Al₃Ni₅ in Cmmm, No. 65, (001) top surface, current along [110], single crystal, fully diffuse surfaces, setting with a < b / r2SCAN + a Boltzmann size-effect model (remark: not checked against measurements; its bulk resistivity comes from a calculation that missed its lab check) / ρ(295 K) of a square wire, w = h = 5 nm: 44.3 micro-ohm cm / ρ(295 K) of a square wire, w = h = 10 nm: 29.6 micro-ohm cm / ρ(295 K) of a square wire, w = h = 20 nm: 22.2 micro-ohm cm